First-principles data

formula & case & functional & result \\
\hline
the gas-phase ligand exchange MoO2(acac)2 + Zn(C2H5)2 → MoO2(C2H5)(acac) + Zn(C2H5)(acac) & acac: acetylacetonate & ωB97X-D3(BJ) & newly formed Mo–C bond distance in product 1 2.13 Å; Mayer bond order of the first product's new molybdenum–carbon bond 1.04; q_Mo (Hirshfeld, product 1) 0.90 e; r(Zn–O) for the bond formed in the second product 1.95 Å; Zn–O Mayer bond order in the second product (new bond) 1.01; Zn Hirshfeld charge (product 2) 0.51 e \\
transition state of the gas-phase protolysis MoHCp(CO)3 + HCl → MoHCl(CO)3 + CpH & reaction path with 2S+1 = 1 & ωB97X-D3(BJ) & length of the Mo-C bond being cleaved 2.38 Å; bond order (Mayer) of the Mo–C bond undergoing cleavage 1.16; length of the H-Cl bond being cleaved 1.35 Å; bond order (Mayer) of the H–Cl bond undergoing cleavage 0.76; bond-forming Mo···Cl distance 2.70 Å; Mayer bond order of the forming Mo-Cl bond 0.39 \\
transition state of the gas-phase protolysis MoCp2Cl2 + HCl → MoCpCl3 + CpH & triplet pathway & ωB97X-D3(BJ) & length of the Mo-C bond being cleaved 2.33 Å; bond order (Mayer) of the Mo–C bond undergoing cleavage 0.88; length of the H-Cl bond being cleaved 1.43 Å; bond order (Mayer) of the H–Cl bond undergoing cleavage 0.63; bond-forming Mo···Cl distance 2.50 Å; Mayer bond order of the forming Mo-Cl bond 0.63 \\
an intermediate of the gas-phase ligand exchange Mo(CH2CHCH2)Cp(CO)2 + GeH4 → MoHCp(CO)2 + GeH3CH2CHCH2 & singlet, whose only reacting bonds are the old Mo-C and the new Mo-H & ωB97X-D3(BJ) & Mo-C internuclear distance for the bond broken in going from reactants to products 2.28 Å; Mayer bond order of the Mo–C bond broken in the reaction 0.99; Ge-H internuclear distance for the bond broken in going from reactants to products 2.38 Å; Mayer bond order of the Ge–H bond broken in the reaction 0.08; Mo–H distance (bond formed in the reaction) 1.70 Å; Mayer bond order of the new Mo–H bond made by the reaction 0.72 \\